monoclinic La2NiPtZn (space group No. 8)
functional: DFT (r2SCAN)
N(E) within ~0.4 eV of EF: 0.723 states/eV per atom
highest Γ-point phonon frequency of the simulation cell: 169.5 cm^-1
energy relative to the composition-weighted average of La2Ni2Zn and La2Pt2Zn in their Immm forms: -8.758 meV/atom

monoclinic Cu4SiGeS6 (space group No. 8)
functional: B1WC
remark: doubtful
calculated band gap: 0.79 eV

monoclinic LaNiGa (space group No. 12)
functional: hybrid DFT (HSE06)
remark: doubtful: it includes the strain energy of another functional's geometry
enthalpy of formation: -0.55 eV atom⁻¹

trigonal SnGe12Si3 (space group No. 156), biaxially strained by +3% in the (0001) plane
functional: DFT (LDA)
strain-induced change in total energy: 20.57 meV/atom
average in-plane stress (tensile positive): 4.664 GPa